Calculated properties

compound & case & theory & remark & product-complex free energy at 25 °C, referenced to the free reactants [kJ mol⁻¹] \\
\hline
aqueous cleavage of the Si-N bond of Si(NH2)2-NH in the ring Si(NH2)2NH(SiH2NH)2 (a cluster model of silicon nitride) by F⁻ & 3 extra explicit H2O, [etchant] = 1 M, associative pathway & ωB97M-V/SMD//B3LYP-D4 & this method missed its lab check & 0.5 \\